{"formula": "Ge cluster model Ge(GeH3)2(OH)-GeH3 undergoing Ge-Ge oxidation by peroxyacetic acid in water", "case": "oxidation in a single elementary step, 1 molar etchant, 3 more waters included explicitly", "xc": "ωB97M-V/SMD//B3LYP-D4", "remark": "this method missed its lab check", "ΔG of the reactant complex vs. separated reactants (25 °C) [kJ mol⁻¹]": 16.1, "ΔGPC relative to isolated reactants (T = 25 °C) [kJ mol⁻¹]": -359.1}
{"formula": "the aqueous cleavage of the Si-O bond of Si(OSiH3)2(CH3)-OSiH3 (a cluster model of a low-k organosilicate) by NH2O⁻", "case": "3 further explicit waters, etchant at 1 mol/L, associative path", "xc": "r²SCAN-D4/SMD//B3LYP-D4", "remark": "this method missed its lab check", "ΔG of the reactant complex vs. separated reactants (25 °C) [kJ mol⁻¹]": 32.4, "ΔG of TS1 for Si-O bond formation at 25 °C with respect to the separate reactants [kJ mol⁻¹]": 39.6, "ΔG(INT) vs. separated reactants (adduct, 25 °C) [kJ mol⁻¹]": 10.1, "G_rel(TS2) at 25 °C (Si–O bond rupture, isolated reactants = 0) [kJ mol⁻¹]": 47.8, "ΔGPC relative to isolated reactants (T = 25 °C) [kJ mol⁻¹]": 11.5}
{"formula": "GaCl2(H2O)-PH2 + Br2 reaction in water (Ga–P bond oxidation, cluster model of GaP)", "case": "reactants plus 3 explicit H2O, etchant conc. 1 M, multistep oxidative route", "xc": "LC-ωPBE-D3(BJ)/SMD//B3LYP-D4", "remark": "this method missed its lab check; includes the metal's uptake of water; the metal may hold too few waters", "ΔG of the reactant complex vs. separated reactants (25 °C) [kJ mol⁻¹]": -3.2, "Gibbs energy of the first transition state relative to the separated reactants (P-Br forms and Br-Br breaks, 25 °C) [kJ/mol]": 34.9, "Gibbs energy of the intermediate relative to the separated reactants (with the bond whole and no new group other than water on the metal after the oxidant has split, 25 °C) [kJ/mol]": -158.0, "ΔGPC relative to isolated reactants (T = 25 °C) [kJ mol⁻¹]": -257.1}
{"formula": "Ge–H bond cleavage in the germanium cluster model GeH(GeH3)F-H by HF2⁻ in aqueous solution", "case": "3 more waters included explicitly, 1 mol dm⁻³ etchant, proceeds directly with no adduct", "xc": "r²SCAN-D4/SMD//B3LYP-D4", "remark": "this method missed its lab check", "ΔG of the reactant complex vs. separated reactants (25 °C) [kJ mol⁻¹]": 18.2, "Gibbs energy of the transition state relative to the separated reactants (Ge-F forms, Ge-O forms, Ge-H breaks and 2 H transfers, 25 °C) [kJ/mol]": 107.7, "ΔGPC relative to isolated reactants (T = 25 °C) [kJ mol⁻¹]": -12.8}
{"formula": "aqueous cleavage of the Si-O bond of SiH-O at a corner of the cage Si4O6, whose other corners bear H (a cluster model of hydrogen silsesquioxane) by water (helped by H3PO4)", "case": "plus 3 explicit H2O, etchant conc. 1 M, proceeding associatively", "xc": "PBE0-D3(BJ)/SMD//B3LYP-D4", "remark": "this method missed its lab check", "ΔG of the reactant complex vs. separated reactants (25 °C) [kJ mol⁻¹]": 28.7, "ΔG of TS1 for Si-O bond formation at 25 °C with respect to the separate reactants [kJ mol⁻¹]": 34.9, "Gibbs free energy at 25 °C of adduct intermediate Int1 referenced to the infinitely separated reactants [kJ mol⁻¹]": 21.5, "relative free energy of TS2 at 25 °C (Si-O bond formation, separated reactants taken as zero) [kJ mol⁻¹]": 51.6, "Gibbs free energy of the second intermediate (adduct) relative to the separated reactants at 25 °C [kJ mol⁻¹]": 43.7, "ΔG‡ for Si-O bond cleavage via TS3 measured from the separated reactants at 25 °C [kJ mol⁻¹]": 57.1}
{"formula": "the aqueous cleavage of the Si-O bond of SiF3-OSiH3 (a cluster model of SiO2) by HF", "case": "3 further explicit waters, etchant at 1 mol/L, associative path", "xc": "ωB97M-V/C-PCM//B3LYP-D4", "remark": "this method missed its lab check", "ΔG of the reactant complex vs. separated reactants (25 °C) [kJ mol⁻¹]": 29.6, "free energy of TS1 with respect to the isolated reactants at 25 °C (Si–F formation with 2 H transfers) [kJ mol⁻¹]": 44.2, "Gibbs free energy at 25 °C of adduct intermediate Int1 referenced to the infinitely separated reactants [kJ mol⁻¹]": 14.0, "G(TS2) − G(separated reactants) for the Si–O bond-forming and H-transfer step at 25 °C [kJ mol⁻¹]": 33.6, "Gibbs free energy of the second intermediate (adduct) relative to the separated reactants at 25 °C [kJ mol⁻¹]": 25.5, "relative Gibbs energy of intermediate 3 (adduct, 25 °C, separated reactants = 0) [kJ mol⁻¹]": 8.4}
{"formula": "the aqueous cleavage of the Si-N bond of SiF3-NHSiH3 (a cluster model of silicon nitride) by HF with HCl", "case": "3 further explicit waters, etchant at 1 mol/L, its parts already together, associative path", "xc": "LC-ωPBE-D3(BJ)/SMD//B3LYP-D4", "remark": "this method missed its lab check", "ΔG of the reactant complex vs. separated reactants (25 °C) [kJ mol⁻¹]": 22.5, "ΔG of TS1 for Si-F bond formation at 25 °C with respect to the separate reactants [kJ mol⁻¹]": 38.0, "Gibbs free energy at 25 °C of adduct intermediate Int1 referenced to the infinitely separated reactants [kJ mol⁻¹]": 24.1, "Gibbs free energy of the second intermediate (adduct) relative to the separated reactants at 25 °C [kJ mol⁻¹]": -23.9, "Gibbs free energy of TS3 (Si–O bond formation with H transfer) relative to the separated reactants at 25 °C [kJ mol⁻¹]": -15.0, "relative Gibbs energy of intermediate 3 (adduct, 25 °C, separated reactants = 0) [kJ mol⁻¹]": -46.7}
{"formula": "the aqueous oxidation of the Ga-As bond of Ga(OH)2(H2O)-AsH2 (a cluster model of GaAs) by HO2⁻", "case": "3 further explicit waters, etchant at 1 mol/L, multistep oxidation", "xc": "ωB97M-V/SMD//B3LYP-D4", "remark": "this method missed its lab check; includes the metal's uptake of water; the metal may hold too few waters", "ΔG of the reactant complex vs. separated reactants (25 °C) [kJ mol⁻¹]": -40.2, "Gibbs energy of the first intermediate relative to the separated reactants (with the bond whole and no new group other than water on the metal after the oxidant has split, 25 °C) [kJ/mol]": -288.6, "relative free energy of TS2 at 25 °C (Ga-O bond formation, separated reactants taken as zero) [kJ mol⁻¹]": -263.6, "Gibbs energy of the second intermediate relative to the separated reactants (with the bond whole and a new group other than water on the metal after the oxidant has split, 25 °C) [kJ/mol]": -269.0, "ΔG of TS3 vs. separated reactants (Ga-As bond breaking, 2 H transfers, 25 °C) [kJ mol⁻¹]": -254.9, "ΔGPC relative to isolated reactants (T = 25 °C) [kJ mol⁻¹]": -358.6}
{"formula": "aqueous-phase scission of the silicon–oxygen bond in Si(OSiH3)F2-OSiH3 (a molecular model for SiO2) by the F⁻ ion", "case": "plus 3 explicit H2O, etchant conc. 1 M, proceeding associatively", "xc": "PBE0-D3(BJ)/SMD//B3LYP-D4", "remark": "this method missed its lab check", "ΔG of the reactant complex vs. separated reactants (25 °C) [kJ mol⁻¹]": 26.1, "Gibbs free energy at 25 °C of adduct intermediate Int1 referenced to the infinitely separated reactants [kJ mol⁻¹]": -0.2, "relative free energy of TS2 at 25 °C (Si-O bond formation, separated reactants taken as zero) [kJ mol⁻¹]": 25.8, "Gibbs free energy of the second intermediate (adduct) relative to the separated reactants at 25 °C [kJ mol⁻¹]": 20.3, "ΔG(separated reactants → TS3) at 25 °C with 3 H transfers in TS3 [kJ mol⁻¹]": 52.9, "relative Gibbs energy of intermediate 3 (adduct, 25 °C, separated reactants = 0) [kJ mol⁻¹]": 41.7}
{"formula": "water-induced Ge–O bond scission in aqueous Ge(OH)2F-OGe(OH)3 (a molecular model of GeO2)", "case": "in neat water with 3 additional explicit waters, associative route", "xc": "ωB97M-V/C-PCM//B3LYP-D4", "remark": "this method missed its lab check", "ΔG of the reactant complex vs. separated reactants (25 °C) [kJ mol⁻¹]": 5.5, "ΔG of TS1 for Ge-O bond formation at 25 °C with respect to the separate reactants [kJ mol⁻¹]": 13.0, "Gibbs free energy at 25 °C of adduct intermediate Int1 referenced to the infinitely separated reactants [kJ mol⁻¹]": 7.9, "Gibbs free energy of the second intermediate (adduct) relative to the separated reactants at 25 °C [kJ mol⁻¹]": 7.3, "G(TS3, H transfer) − G(isolated reactants) at 25 °C [kJ mol⁻¹]": 4.9, "relative Gibbs energy of intermediate 3 (adduct, 25 °C, separated reactants = 0) [kJ mol⁻¹]": 8.8}
{"formula": "the aqueous cleavage of the B-O bond of B(OH)F-OSi(OH)3 (a cluster model of borosilicate glass) by HF", "case": "3 further explicit waters, etchant at 1 mol/L, associative path", "xc": "ωB97M-V/C-PCM//B3LYP-D4", "remark": "this method missed its lab check", "ΔG of the reactant complex vs. separated reactants (25 °C) [kJ mol⁻¹]": 30.9, "free energy of TS1 (B–F formation with H transfer) relative to the isolated reactants at 25 °C [kJ mol⁻¹]": 47.5, "Gibbs free energy at 25 °C of adduct intermediate Int1 referenced to the infinitely separated reactants [kJ mol⁻¹]": -0.5, "Gibbs free energy of the second intermediate (adduct) relative to the separated reactants at 25 °C [kJ mol⁻¹]": 11.0, "ΔG‡ for B-O bond cleavage via TS3 measured from the separated reactants at 25 °C [kJ mol⁻¹]": 25.6, "ΔGPC relative to isolated reactants (T = 25 °C) [kJ mol⁻¹]": 10.9}
{"formula": "the aqueous cleavage of the Si-N bond of SiF-NH at a corner of the cage Si4(NH)6, whose other corners bear H (a cluster model of silicon nitride) by acid hydrolysis with H3O⁺", "case": "3 further explicit waters, etchant at 1 mol/L, associative path", "xc": "PBE0-D3(BJ)/SMD//B3LYP-D4", "remark": "this method missed its lab check", "ΔG of the reactant complex vs. separated reactants (25 °C) [kJ mol⁻¹]": -7.4, "ΔG of TS1 for Si-O bond formation at 25 °C with respect to the separate reactants [kJ mol⁻¹]": 12.9, "ΔG(INT) vs. separated reactants (adduct, 25 °C) [kJ mol⁻¹]": -23.3, "ΔG(TS2, Si–N cleavage + 3 H transfers) vs. separated reactants at 25 °C [kJ mol⁻¹]": -20.0, "ΔGPC relative to isolated reactants (T = 25 °C) [kJ mol⁻¹]": -126.5}
{"formula": "Ga(OH)2(H2O)-AsH2 + H2O2 reaction in water (Ga–As bond oxidation, cluster model of GaAs)", "case": "1 further explicit water, etchant at 1 mol/L, multistep oxidation", "xc": "r²SCAN-D4/SMD//B3LYP-D4", "remark": "this method missed its lab check; includes the metal's uptake of water; the metal may hold too few waters", "ΔG of the reactant complex vs. separated reactants (25 °C) [kJ mol⁻¹]": -4.6, "Gibbs energy of the first transition state relative to the separated reactants (As-O forms, O-O breaks and 2 H transfers, 25 °C) [kJ/mol]": 57.1, "Gibbs energy of the intermediate relative to the separated reactants (with the bond whole and no new group other than water on the metal after the oxidant has split, 25 °C) [kJ/mol]": -281.2, "ΔGPC relative to isolated reactants (T = 25 °C) [kJ mol⁻¹]": -308.7}
{"formula": "Zr–O bond cleavage in Zr(OH)3-OZr(OH)3 (a cluster model of ZrO2) by H2PO4⁻ in aqueous solution", "case": "microsolvated by 3 extra waters, 1 mol/L etchant, metal binds the entering ligand first", "xc": "PBE0-D3(BJ)/SMD//B3LYP-D4", "remark": "this method missed its lab check; includes the metal's uptake of water; the metal may hold too few waters; forms with a further bridge, which can be much lower, were left out", "ΔG of the reactant complex vs. separated reactants (25 °C) [kJ mol⁻¹]": -44.7, "ΔG of TS1 for Zr-O bond formation at 25 °C with respect to the separate reactants [kJ mol⁻¹]": -28.0, "G(first intermediate) − G(separated reactants) at 25 °C (intermediate with the bond intact and a new non-water group on the metal) [kJ mol⁻¹]": -92.9, "free energy of the hydrogen-transfer transition state TS2 with respect to the isolated reactants at 25 °C [kJ mol⁻¹]": -61.6, "ΔG(separated reactants → Int2) at 25 °C, with the bond still intact and a new ligand other than water on the metal [kJ mol⁻¹]": -82.2, "G_rel of the 3rd TS (Zr-O bond-forming step, T = 25 °C, zero at separated reactants) [kJ mol⁻¹]": -79.1}
{"formula": "the aqueous cleavage of the Si-O bond of Si(OSiH3)F2-OSiH3 (a cluster model of SiO2) by HF", "case": "no further explicit waters, etchant at 1 mol/L, associative path", "xc": "LC-ωPBE-D3(BJ)/SMD//B3LYP-D4", "remark": "this method missed its lab check", "ΔG of the reactant complex vs. separated reactants (25 °C) [kJ mol⁻¹]": 29.3, "free energy of TS1 (Si–F formation with H transfer) relative to the isolated reactants at 25 °C [kJ mol⁻¹]": 109.6, "ΔG(INT) vs. separated reactants (adduct, 25 °C) [kJ mol⁻¹]": 28.0, "G_rel(TS2) at 25 °C (Si–O bond rupture, isolated reactants = 0) [kJ mol⁻¹]": 30.6, "ΔGPC relative to isolated reactants (T = 25 °C) [kJ mol⁻¹]": 16.3}
{"formula": "Hf–O bond cleavage in Hf(OH)3-OHf(OH)3 (a cluster model of HfO2) by HF2⁻ in aqueous solution", "case": "microsolvated by 2 extra waters, 1 mol/L etchant, metal binds the entering ligand first", "xc": "ωB97M-V/C-PCM//B3LYP-D4", "remark": "this method missed its lab check; includes the metal's uptake of water; the metal may hold too few waters; forms with a further bridge, which can be much lower, were left out", "ΔG of the reactant complex vs. separated reactants (25 °C) [kJ mol⁻¹]": -59.6, "ΔG of TS1 for Hf-F bond formation at 25 °C with respect to the separate reactants [kJ mol⁻¹]": -59.4, "G(first intermediate) − G(separated reactants) at 25 °C (intermediate with the bond intact and a new non-water group on the metal) [kJ mol⁻¹]": -144.4, "free energy of the hydrogen-transfer transition state TS2 with respect to the isolated reactants at 25 °C [kJ mol⁻¹]": -129.0, "ΔG(separated reactants → Int2) at 25 °C, with the bond still intact and a new ligand other than water on the metal [kJ mol⁻¹]": -149.8, "G_rel of the 3rd TS (Hf-F bond-forming step, T = 25 °C, zero at separated reactants) [kJ mol⁻¹]": -131.0}
{"formula": "silicon nitride Si-N scission by HF2⁻ with NH4⁺ (aqueous, cluster model Si(OH)3-NHSiH3)", "case": "3 additional explicit water molecules, 1 M preassociated etchant, associative pathway", "xc": "r²SCAN-D4/SMD//B3LYP-D4", "remark": "this method missed its lab check", "ΔG of the reactant complex vs. separated reactants (25 °C) [kJ mol⁻¹]": 1.4, "ΔG of TS1 for Si-F bond formation at 25 °C with respect to the separate reactants [kJ mol⁻¹]": 47.1, "Gibbs free energy at 25 °C of adduct intermediate Int1 referenced to the infinitely separated reactants [kJ mol⁻¹]": 22.7, "free energy of the hydrogen-transfer transition state TS2 with respect to the isolated reactants at 25 °C [kJ mol⁻¹]": 30.1, "Gibbs free energy of the second intermediate (adduct) relative to the separated reactants at 25 °C [kJ mol⁻¹]": -5.5, "ΔGPC relative to isolated reactants (T = 25 °C) [kJ mol⁻¹]": -36.9}
{"formula": "the aqueous oxidation of the Si-Si bond of SiH3-SiH3 (a cluster model of silicon) by peracetic acid", "case": "3 further explicit waters, etchant at 1 mol/L, one-step oxidation", "xc": "r²SCAN-D4/SMD//B3LYP-D4", "remark": "this method missed its lab check", "ΔG of the reactant complex vs. separated reactants (25 °C) [kJ mol⁻¹]": 24.1, "Gibbs energy of the transition state relative to the separated reactants (2 Si-O bonds form, Si-Si breaks, O-O breaks and H transfer, 25 °C) [kJ/mol]": 75.4, "ΔGPC relative to isolated reactants (T = 25 °C) [kJ mol⁻¹]": -463.8}
{"formula": "aqueous-phase scission of the indium–nitrogen bond in In(OH)2(H2O)-NHIn(OH)2(H2O) (a molecular model for InN) by the F⁻ ion", "case": "microsolvated by 3 extra waters, 1 mol/L etchant, metal binds the entering ligand first", "xc": "ωB97M-V/SMD//B3LYP-D4", "remark": "this method missed its lab check; includes the metal's uptake of water; the metal may hold too few waters; forms with a further bridge, which can be much lower, were left out", "ΔG of the reactant complex vs. separated reactants (25 °C) [kJ mol⁻¹]": -9.2, "ΔG of TS1 for In-F bond formation at 25 °C with respect to the separate reactants [kJ mol⁻¹]": 13.0, "ΔG of the intermediate vs. separated reactants (bond intact, new ligand other than H2O on the metal, 25 °C) [kJ mol⁻¹]": -33.2, "G_rel(TS2) at 25 °C (In–N bond rupture, isolated reactants = 0) [kJ mol⁻¹]": 38.1, "ΔGPC relative to isolated reactants (T = 25 °C) [kJ mol⁻¹]": -7.2}
{"formula": "aqueous oxidation of the Si-Si bond of SiH3-SiH3 (a cluster model of silicon) by H2O2 with H3O⁺", "case": "one-step oxidation mechanism, with 3 additional explicit waters, etchant as a preformed complex at 1 M", "xc": "PBE0-D3(BJ)/SMD//B3LYP-D4", "remark": "this method missed its lab check", "ΔG of the reactant complex vs. separated reactants (25 °C) [kJ mol⁻¹]": 22.1, "Gibbs energy of the transition state relative to the separated reactants (2 Si-O bonds form, Si-Si breaks, O-O breaks and 3 H transfers, 25 °C) [kJ/mol]": 116.4, "ΔGPC relative to isolated reactants (T = 25 °C) [kJ mol⁻¹]": -467.0}
{"formula": "breaking of the Si-N bond in a cluster model of SiCN, Si(OH)3-NHCH3, on reaction with HF in the aqueous phase", "case": "plus 3 explicit H2O, etchant conc. 1 M, proceeding associatively", "xc": "LC-ωPBE-D3(BJ)/SMD//B3LYP-D4", "remark": "this method missed its lab check", "ΔG of the reactant complex vs. separated reactants (25 °C) [kJ mol⁻¹]": -8.9, "ΔG of TS1 for Si-F bond formation at 25 °C with respect to the separate reactants [kJ mol⁻¹]": 3.6, "ΔG(INT) vs. separated reactants (adduct, 25 °C) [kJ mol⁻¹]": -51.2, "G_rel(TS2) at 25 °C (Si–N bond rupture, isolated reactants = 0) [kJ mol⁻¹]": -23.8, "ΔGPC relative to isolated reactants (T = 25 °C) [kJ mol⁻¹]": -61.3}
{"formula": "aqueous cleavage of the Ge-Ge bond of Ge(OGeH3)3-GeH3 (a cluster model of germanium under its native oxide) by OH⁻", "case": "plus 3 explicit H2O, etchant conc. 1 M, proceeding associatively", "xc": "PBE0-D3(BJ)/SMD//B3LYP-D4", "remark": "this method missed its lab check", "ΔG of the reactant complex vs. separated reactants (25 °C) [kJ mol⁻¹]": 31.4, "ΔG of TS1 for Ge-O bond formation at 25 °C with respect to the separate reactants [kJ mol⁻¹]": 55.3, "Gibbs free energy at 25 °C of adduct intermediate Int1 referenced to the infinitely separated reactants [kJ mol⁻¹]": 26.2, "ΔG(TS2, Ge–Ge cleavage) vs. separated reactants at 25 °C [kJ mol⁻¹]": 78.4, "G_rel of intermediate 2 after bond scission and attachment of a new group to the center (25 °C, reference: separated reactants) [kJ mol⁻¹]": 59.9, "G(TS3, H transfer) − G(isolated reactants) at 25 °C [kJ mol⁻¹]": 74.1}
{"formula": "Si-H bond cleavage in SiH(GeH3)F-H (a cluster model of SiGe) by F⁻ in aqueous solution", "case": "plus 3 explicit H2O, etchant conc. 1 M, proceeding associatively", "xc": "ωB97M-V/C-PCM//B3LYP-D4", "remark": "this method missed its lab check", "ΔG of the reactant complex vs. separated reactants (25 °C) [kJ mol⁻¹]": 48.2, "ΔG(INT) vs. separated reactants (adduct, 25 °C) [kJ mol⁻¹]": -4.9, "Gibbs energy of the second transition state relative to the separated reactants (Si-O forms, Si-H breaks and 2 H transfers, 25 °C) [kJ/mol]": 92.6, "ΔGPC relative to isolated reactants (T = 25 °C) [kJ mol⁻¹]": -94.6}
{"formula": "HF-induced Ge–H bond breaking in the SiGe model cluster Ge(SiH3)2(OH)–H in water", "case": "plus 3 explicit H2O, etchant conc. 1 M, proceeding associatively", "xc": "ωB97M-V/SMD//B3LYP-D4", "remark": "this method missed its lab check", "ΔG of the reactant complex vs. separated reactants (25 °C) [kJ mol⁻¹]": 17.9, "free energy of TS1 with respect to the isolated reactants at 25 °C (Ge–F formation with 4 H transfers) [kJ mol⁻¹]": 63.2, "ΔG(INT) vs. separated reactants (adduct, 25 °C) [kJ mol⁻¹]": 4.9, "Gibbs energy ΔG of the second TS (germanium–hydrogen bond cleavage and 4 hydrogen transfers) relative to the separate reactants at 25 °C [kJ mol⁻¹]": 125.9, "ΔGPC relative to isolated reactants (T = 25 °C) [kJ mol⁻¹]": -4.8}
{"formula": "HF-induced Si–H bond breaking in the SiGe model cluster Si(GeH3)2(SiH3)–H in water", "case": "plus 3 explicit H2O, etchant conc. 1 M, proceeding associatively", "xc": "PBE0-D3(BJ)/SMD//B3LYP-D4", "remark": "this method missed its lab check", "ΔG of the reactant complex vs. separated reactants (25 °C) [kJ mol⁻¹]": 24.9, "ΔG(INT) vs. separated reactants (adduct, 25 °C) [kJ mol⁻¹]": 83.9, "Gibbs free energy of TS2 (Si–H bond cleavage with H transfer) relative to the separated reactants at 25 °C [kJ mol⁻¹]": 83.3, "ΔGPC relative to isolated reactants (T = 25 °C) [kJ mol⁻¹]": -8.9}
{"formula": "Si nitride Si-N scission by H3PO4 (Si(NHSiH3)2(OH)-NHSiH3 cluster, aqueous phase)", "case": "plus 3 explicit H2O, etchant conc. 1 M, proceeding associatively", "xc": "ωB97M-V/C-PCM//B3LYP-D4", "remark": "this method missed its lab check", "ΔG of the reactant complex vs. separated reactants (25 °C) [kJ mol⁻¹]": 27.6, "Gibbs free energy at 25 °C of adduct intermediate Int1 referenced to the infinitely separated reactants [kJ mol⁻¹]": 32.0, "free energy of the hydrogen-transfer transition state TS2 with respect to the isolated reactants at 25 °C [kJ mol⁻¹]": 40.4, "Gibbs free energy of the second intermediate (adduct) relative to the separated reactants at 25 °C [kJ mol⁻¹]": 18.1, "ΔG‡ for Si-N bond cleavage via TS3 measured from the separated reactants at 25 °C [kJ mol⁻¹]": 32.3, "ΔGPC relative to isolated reactants (T = 25 °C) [kJ mol⁻¹]": -30.4}
{"formula": "breaking of the Ga-O bond in a cluster model of Ga2O3, GaF2(H2O)-OGa(OH)2(H2O), on reaction with H3PO4 in the aqueous phase", "case": "microsolvated by 3 extra waters, 1 mol/L etchant, metal binds the entering ligand first", "xc": "PBE0-D3(BJ)/SMD//B3LYP-D4", "remark": "this method missed its lab check; includes the metal's uptake of water; the metal may hold too few waters; forms with a further bridge, which can be much lower, were left out", "ΔG of the reactant complex vs. separated reactants (25 °C) [kJ mol⁻¹]": -27.7, "ΔG of TS1 for Ga-O bond formation at 25 °C with respect to the separate reactants [kJ mol⁻¹]": 3.3, "G(first intermediate) − G(separated reactants) at 25 °C (intermediate with the bond intact and a new non-water group on the metal) [kJ mol⁻¹]": -24.1, "Gibbs energy ΔG at 25 °C of transition state 2 (3 hydrogen transfers) referenced to infinitely separated reactants [kJ mol⁻¹]": -19.6, "ΔG(separated reactants → Int2) at 25 °C, with the bond still intact and a new ligand other than water on the metal [kJ mol⁻¹]": -47.6, "ΔG‡ for Ga-O bond cleavage via TS3 measured from the separated reactants at 25 °C [kJ mol⁻¹]": -11.3}
{"formula": "the aqueous cleavage of the Si-N bond of Si(NHSiH3)(NH2)2-NH2 (a cluster model of silicon nitride) by HF", "case": "3 further explicit waters, etchant at 1 mol/L, associative path", "xc": "ωB97M-V/C-PCM//B3LYP-D4", "remark": "this method missed its lab check", "ΔG of the reactant complex vs. separated reactants (25 °C) [kJ mol⁻¹]": 12.1, "ΔG of TS1 for Si-F bond formation at 25 °C with respect to the separate reactants [kJ mol⁻¹]": 21.6, "ΔG(INT) vs. separated reactants (adduct, 25 °C) [kJ mol⁻¹]": -40.2, "G_rel(TS2) at 25 °C (Si–N bond rupture, isolated reactants = 0) [kJ mol⁻¹]": -28.4, "ΔGPC relative to isolated reactants (T = 25 °C) [kJ mol⁻¹]": -91.1}
{"formula": "the aqueous cleavage of the Si-O bond of Si(OH)3-OSi(OH)3 (a cluster model of SiO2) by HCl", "case": "3 further explicit waters, etchant at 1 mol/L, its parts already together, associative path", "xc": "ωB97M-V/SMD//B3LYP-D4", "remark": "this method missed its lab check", "ΔG of the reactant complex vs. separated reactants (25 °C) [kJ mol⁻¹]": -1.3, "free energy of TS1 with respect to the isolated reactants at 25 °C (Si–Cl formation with 2 H transfers) [kJ mol⁻¹]": 65.4, "ΔG(INT) vs. separated reactants (adduct, 25 °C) [kJ mol⁻¹]": 65.1, "G_rel(TS2) at 25 °C (Si–O bond rupture, isolated reactants = 0) [kJ mol⁻¹]": 78.3, "ΔGPC relative to isolated reactants (T = 25 °C) [kJ mol⁻¹]": 50.5}
{"formula": "HF-induced Si–H bond rupture in Si(OH)2F-H in aqueous media", "case": "plus 3 explicit H2O, etchant conc. 1 M, proceeding associatively", "xc": "LC-ωPBE-D3(BJ)/SMD//B3LYP-D4", "remark": "this method missed its lab check", "ΔG of the reactant complex vs. separated reactants (25 °C) [kJ mol⁻¹]": 18.8, "free energy of TS1 with respect to the isolated reactants at 25 °C (Si–F formation with 2 H transfers) [kJ mol⁻¹]": 34.3, "ΔG(INT) vs. separated reactants (adduct, 25 °C) [kJ mol⁻¹]": 24.4, "Gibbs free energy of TS2 (Si–H bond cleavage with H transfer) relative to the separated reactants at 25 °C [kJ mol⁻¹]": 75.3, "ΔGPC relative to isolated reactants (T = 25 °C) [kJ mol⁻¹]": -74.2}
{"formula": "attack of OH⁻ in water that breaks the Si-Si bond of Si(OSiH3)3-SiH3 (a model cluster for native-oxide-covered silicon)", "case": "plus 3 explicit H2O, etchant conc. 1 M, proceeding associatively", "xc": "r²SCAN-D4/SMD//B3LYP-D4", "remark": "this method missed its lab check", "ΔG of the reactant complex vs. separated reactants (25 °C) [kJ mol⁻¹]": 38.3, "free energy of TS1 (Si–O formation with H transfer) relative to the isolated reactants at 25 °C [kJ mol⁻¹]": 36.2, "Gibbs free energy at 25 °C of adduct intermediate Int1 referenced to the infinitely separated reactants [kJ mol⁻¹]": 4.3, "ΔG(TS2, Si–Si cleavage) vs. separated reactants at 25 °C [kJ mol⁻¹]": 32.7, "G_rel of intermediate 2 after bond scission and attachment of a new group to the center (25 °C, reference: separated reactants) [kJ mol⁻¹]": -13.3, "ΔGPC relative to isolated reactants (T = 25 °C) [kJ mol⁻¹]": -125.6}
{"formula": "the aqueous cleavage of the Si-O bond of SiH-O at a corner of the cage Si4O6, whose other corners bear H (a cluster model of hydrogen silsesquioxane) by HF with H3O⁺", "case": "3 further explicit waters, etchant at 1 mol/L, its parts already together, associative path", "xc": "r²SCAN-D4/SMD//B3LYP-D4", "remark": "this method missed its lab check", "ΔG of the reactant complex vs. separated reactants (25 °C) [kJ mol⁻¹]": 35.1, "free energy of TS1 (Si–F formation with H transfer) relative to the isolated reactants at 25 °C [kJ mol⁻¹]": 41.4, "ΔG(INT) vs. separated reactants (adduct, 25 °C) [kJ mol⁻¹]": 40.4, "ΔGPC relative to isolated reactants (T = 25 °C) [kJ mol⁻¹]": -55.1}